Simulation summary

At the BEEF-vdW level, InGeGaTe$_3$ (Fmm2) shows a density of electronic states g(E) within roughly 0.4 eV on either side of the Fermi level of 0.391 states/eV per atom.

At the r²SCAN level, a neutral Te vacancy (3-fold site) in SnTi$_4$Te$_8$ (I-4m2) (26-atom cell) shows a density of electronic states g(E) within roughly 0.4 eV on either side of the Fermi level of 0.406 states/eV per atom, an electron spin polarization in an energy window around E$_F$ of 58.77 %, a net spin magnetisation per cell of 7.263 μ_B and a largest single-site spin moment (m$_{max}$) of 0.949 μ_B.